DFT results

We ran DFT-LDA on an As atom occupying an Al lattice site in hexagonal Ti2AlN (space group No. 194) (1-in-8 replacement) and found that its density of states within about 0.4 eV of the Fermi level is 0.449 states/eV per atom.